SnPb2S2Se [I4/mmm] by r2SCAN meta-GGA -> formation energy -0.58 eV atom⁻¹